Computed values

DFT-r2SCAN gives Zn4BeO5 (P21) a formation enthalpy of -1.88 eV/atom.
r²SCAN+U predicts that LiCrBO3(OH) (Cc) has a formation enthalpy of -2.22 eV/atom.
r²SCAN+U gives NiIrO₄ (P4̄2₁m, #113) a formation enthalpy of -0.98 eV/atom.
r²SCAN+rVV10 gives GeIrF8 (Pc) a formation enthalpy of -2.08 eV/atom.
r²SCAN+rVV10 predicts that CoCu₂GeAs₃ (Pc, #7) has a formation enthalpy of 0.01 eV/atom.
DFT-HSE06 gives K4FeTe3 (P1) a formation enthalpy of -0.98 eV/atom.
DFT-r2SCAN gives CaMn₃Ge (Pm, #6) a formation enthalpy of -0.01 eV/atom.
DFT-r2SCAN gives Sr2RuIO6 (P-1) a formation enthalpy of -1.83 eV/atom.